{"compound": "Os at the coincidence interface of Cu(111) with β-Si3N4(0001)", "system": "substituting on the most open Cu site, one solute atom per 0.50 nm², matched at 9:1 surface cells, rotated by 0°, Si3N4 strained by -0.3% and -0.3%", "method": "r²SCAN", "remark": "not checked against measurements; an idealized interface, with no sites tried inside the Si3N4", "E_seg relative to a substitutional site in bulk Cu (negative if bound) [eV]": 0.52}